Q: What does DFT (r2SCAN) give for Sr$_{8}$Mg$_{2}$In (#44)?
A: The heat of formation is -0.11 eV/atom.

Q: What does DFT (r2SCAN) give for Fe$_{2}$Ge (#189)?
A: The net magnetic moment μ is 1.48 μB per atom.

Task: estimate the DFT (r2SCAN) result for V2Ni8As (C2/m).
Answer: 3d-projected electron count per V site in the occupied bands 3.9, centre of gravity of the occupied V 3d states with respect to the Fermi energy -2.47 eV, 3d-projected electron count per Ni site in the occupied bands 8.8, centre of gravity of the occupied Ni 3d states with respect to the Fermi energy -2.20 eV, 4s-projected electron count per As site in the occupied bands 1.7 and centre of gravity of the occupied As 4s states with respect to the Fermi energy -12.57 eV

Task: estimate the DFT (r2SCAN) result for RbLi4Cu3Cl12 (Im-3).
Answer: net magnetic moment μ 0.10 μB per atom

Q: What does DFT (r2SCAN) give for BaCo$_{2}$P$_{4}$ (#139)?
A: The heat of formation is -0.68 eV/atom.

Task: estimate the r2SCAN+U result for Sr3FeMoO7 (I4mm).
Answer: stiffness matrix element C$_{11}$ 255 GPa, stiffness matrix element C$_{12}$ 76.0 GPa, stiffness matrix element C$_{13}$ 82.8 GPa, stiffness matrix element C$_{33}$ 180 GPa, stiffness matrix element C$_{44}$ 55.3 GPa and stiffness matrix element C$_{66}$ 76.6 GPa

Q: What does DFT (r2SCAN) give for YPdSi$_{2}$ (#62)?
A: The mean Bader charge on yttrium atoms is 1.68 e, the mean Bader charge on palladium atoms is -0.85 e and the mean Bader charge on silicon atoms is -0.41 e.

Task: estimate the r2SCAN+rVV10 result for LaB (Cmcm).
Answer: incompressibility 50 GPa

Q: What does DFT (r2SCAN) give for La$_{3}$Zn$_{3}$Al$_{8}$ (#71)?
A: The ⟨V$_{Bader}$⟩(La) is 23.1 Å3, the ⟨V$_{Bader}$⟩(Zn) is 20.9 Å3 and the ⟨V$_{Bader}$⟩(Al) is 19.5 Å3.

Task: estimate the DFT (r2SCAN) result for ordered Sc$_{3}$In$_{0.5}$Al$_{1.5}$ (#11).
Answer: 3p-projected electron count per Al site in the occupied bands 2.5 and centre of gravity of the occupied Al 3p states with respect to the Fermi energy -2.22 eV

Task: estimate the DFT (r2SCAN) result for Hf$_{6}$PdSb$_{2}$ (#189).
Answer: ⟨V$_{Bader}$⟩(Hf) 17.8 Å3, ⟨V$_{Bader}$⟩(Pd) 24.5 Å3 and ⟨V$_{Bader}$⟩(Sb) 29.4 Å3

Q: What does DFT (r2SCAN) give for Ca$_{2}$Ni$_{3}$IrSb$_{4}$ (#115)?
A: The 3d-projected electron count per Ni site in the occupied bands is 9.0, the centre of gravity of the occupied Ni 3d states with respect to the Fermi energy is -1.98 eV, the 5d-projected electron count per Ir site in the occupied bands is 8.3, the centre of gravity of the occupied Ir 5d states with respect to the Fermi energy is -2.85 eV, the 5s-projected electron count per Sb site in the occupied bands is 1.7 and the centre of gravity of the occupied Sb 5s states with respect to the Fermi energy is -10.14 eV.

Task: estimate the r2SCAN+rVV10 shifted to the HSE06 gap result for C18H30N8NiO10 (P-1).
Answer: index of refraction at 589 nm for light polarized 14° from the c-axis 1.53, 589 nm refractive index along an indicatrix axis inclined at 16° to b 1.77 and n (λ = 589 nm, E at 29° to a) 2.10

Q: What does r2SCAN+rVV10 shifted to the HSE06 gap give for K$_{6}$CdTe$_{4}$ (#186)?
A: The n(0) is 2.06, the high-frequency dielectric constant is 4.25, the index of refraction n for 589 nm light is 2.22, the long-wavelength birefringence is 0.009, the birefringence at a wavelength of 589 nm is 0.006 and the direct absorption edge (α = 1 μm⁻¹) is 2.51 eV.

Task: estimate the r2SCAN+U result for GdCrIrO$_{6}$ (#163).
Answer: ab-plane effective electron mass 1.9 m_e and m$_{e}$* along c 0.65 m_e

Q: What does DFT (r2SCAN) give for Mn$_{2}$Ga (#62)?
A: The mean Bader charge on manganese atoms is 0.27 e and the mean Bader charge on gallium atoms is -0.55 e.